First-principles data

At the HSE06 level, the (Cr_i–Au_Si) defect complex in Si (charge 0, spin 3/2, about C3v symmetry, nucleus: Si with 4 Si at 2.32 to 2.36 Å, 6.0 Å from the atom with the most spin, mean of 3 alike) (remark: may be spin-contaminated; sensitive to the k-mesh) shows an integrated spin magnetization in the atom's Voronoi volume of -0.016 electrons, an integrated s spin density inside the atomic PAW sphere of -0.001 electrons, a Np↑ − Np↓ in the atom's PAW sphere of -0.006 electrons and an atomic d spin population ρd (PAW sphere) of -0.001 electrons.

According to HSE06, the (Si_Al–Si_Al) defect complex in theta-Al2O3 (charge +1, spin 1/2, on the Al site with 4 O at a mean 1.77 Å and the Al site with 4 O at a mean 1.77 Å, about Cs symmetry, nucleus: Si with 4 O at 1.67 to 1.73 Å, part of the defect and with the most spin, mean of 2 alike) (remark: this charge is never the stable one) has an integrated spin magnetization in the atom's Voronoi volume of 0.267 electrons, an integrated s spin density inside the atomic PAW sphere of 0.033 electrons, a Np↑ − Np↓ in the atom's PAW sphere of 0.061 electrons and an atomic d spin population ρd (PAW sphere) of 0.032 electrons.

According to DD-PBE0 on HSE06 geometries, a vacancy of O next to a vacancy of O in hexagonal La2O3 (P-3m1) (charge +1, spin 1/2, on the O site with 6 La at a mean 2.73 Å and the O site with 4 La at a mean 2.39 Å, about Cs symmetry, nucleus: La with 6 O at 2.33 to 2.74 Å, 6.94 Å from the atom with the most spin) has an integrated spin magnetization in the atom's Voronoi volume of 0.081 electrons.

According to r²SCAN on HSE06 geometries, the (S_C–S_C) defect complex in cubic diamond (C) (charge +1, spin 1/2, about C2h symmetry, nucleus: C with 4 C at 1.52 to 1.55 Å, 3.91 Å from the atom with the most spin, mean of 4 alike) has an integrated spin magnetization in the atom's Voronoi volume of 0.007 electrons.

At the r²SCAN on HSE06 geometries level, Hf on Al's site next to Zr on Al's site in wurtzite AlN (P63mc) (charge -1, spin 1/2, about Cs symmetry, nucleus: Zr with 5 N at 2.11 to 2.67 Å, part of the defect and with the most spin) shows an integrated spin magnetization in the atom's Voronoi volume of 0.299 electrons.

According to DD-PBE0 on HSE06 geometries, C on O's site next to interstitial H in HfO2 (Pca21) (charge 0, spin 1/2, on the O site with 3 Hf at a mean 2.10 Å, about C1 symmetry, nucleus: Hf with 6 O at 2.07 to 2.22 Å, 1 C at 2.14 Å and 1 H at 2.55 Å, 2.14 Å from the atom with the most spin) (remark: this charge is never the stable one; the electron may be partly the host's own) has an integrated spin magnetization in the atom's Voronoi volume of 0.004 electrons.

According to r²SCAN on HSE06 geometries, Al on Si's site next to Hf on Si's site in β-Si3N4 (P63/m) (charge 0, spin 1/2, about Cs symmetry, nucleus: Si with 4 N at 1.69 to 1.77 Å, 3.39 Å from the atom with the most spin, mean of 2 alike) has an integrated spin magnetization in the atom's Voronoi volume of 0.000 electrons.

At the DD-PBE0 on HSE06 geometries level, Al on Zr's site next to interstitial H in monoclinic ZrO2 (P21/c) (charge -1, spin 1/2, about C1 symmetry, nucleus: Zr with 7 O at 2.07 to 2.32 Å, 3.32 Å from the atom with the most spin) (remark: this charge is never the stable one) shows an integrated spin magnetization in the atom's Voronoi volume of 0.078 electrons.

According to HSE06, the (N_As–Ga_As) defect complex in AsGa (charge 0, spin 1, about Cs symmetry, nucleus: Ga with 3 As at 2.46 to 2.47 Å and 1 Ga at 2.48 Å, 2.48 Å from the atom with the most spin) (remark: the ground state is unsure) has an integrated spin magnetization in the atom's Voronoi volume of 0.082 electrons, an integrated s spin density inside the atomic PAW sphere of 0.012 electrons, a Np↑ − Np↓ in the atom's PAW sphere of 0.048 electrons and an atomic d spin population ρd (PAW sphere) of 0.012 electrons.

According to DD-PBE0 on HSE06 geometries, the (Ga_Zn–Cu_Zn) defect complex in OZn (charge +1, spin 1/2, about C1 symmetry, nucleus: Cu with 4 O at 1.91 to 2.20 Å, part of the defect and with the most spin) has an integrated spin magnetization in the atom's Voronoi volume of 0.779 electrons.

According to PBEsol on HSE06 geometries, the (Ti_Hf–Sc_Hf) defect complex in HfO4Zr (Pc) (polar orthorhombic phase, Hf and Zr in alternate (001) planes, charge 0, spin 1/2, about C1 symmetry, nucleus: Zr with 7 O at 2.02 to 2.29 Å, 2.28 Å from the atom with the most spin) (remark: a lower, rearranged state exists) has an integrated spin magnetization in the atom's Voronoi volume of -0.007 electrons.

According to HSE06, Sc on Si's site next to interstitial C in 4H-SiC (P63mc) (4H polytype, charge 0, spin 1/2, on the quasi-cubic site of Si, about Cs symmetry, nucleus: Si with 4 C at 1.75 to 1.86 Å, 2.82 Å from the atom with the most spin) has an integrated spin magnetization in the atom's Voronoi volume of 0.055 electrons, an integrated s spin density inside the atomic PAW sphere of 0.010 electrons, a Np↑ − Np↓ in the atom's PAW sphere of 0.034 electrons and an atomic d spin population ρd (PAW sphere) of 0.006 electrons.

According to HSE06, the (N_O–Hf_Y) defect complex in cubic O3Y2 (charge +1, spin 1/2, on the Y site with 6 O at a mean 2.28 Å, about C1 symmetry, nucleus: Y with 5 O at 2.21 to 2.31 Å and 1 N at 2.50 Å, 2.5 Å from the atom with the most spin) has an integrated spin magnetization in the atom's Voronoi volume of 0.031 electrons, an integrated s spin density inside the atomic PAW sphere of 0.002 electrons, a Np↑ − Np↓ in the atom's PAW sphere of 0.028 electrons, an atomic d spin population ρd (PAW sphere) of 0.022 electrons and a f-electron spin density integrated over the atomic PAW sphere of 0.007 electrons.

At the HSE06 level, Pd_Sn in cassiterite (O2Sn) (charge -1, spin 1/2, about C2h symmetry, nucleus: Pd with 6 O at 2.03 to 2.19 Å, part of the defect and with the most spin) shows an integrated spin magnetization in the atom's Voronoi volume of 0.654 electrons, a Np↑ − Np↓ in the atom's PAW sphere of -0.003 electrons and an atomic d spin population ρd (PAW sphere) of 0.655 electrons.

At the DD-PBE0 on HSE06 geometries level, Mn_Ge in Ge (at the measured lattice, charge -2, spin 5/2, about Td symmetry, nucleus: Ge with 4 Ge at 2.43 to 2.46 Å, 3.99 Å from the atom with the most spin, mean of 12 alike) shows an integrated spin magnetization in the atom's Voronoi volume of 0.017 electrons.

At the PBEsol on HSE06 geometries level, the (O_i–F_i) defect complex in zinc-blende GeSi (an ordered alloy, charge 0, spin 1/2, about Cs symmetry, nucleus: Si with 4 Ge at 2.39 to 2.43 Å and 1 F at 2.70 Å, 6.13 Å from the atom with the most spin, mean of 2 alike) (remark: this charge is never the stable one; sensitive to the k-mesh) shows an integrated spin magnetization in the atom's Voronoi volume of 0.020 electrons.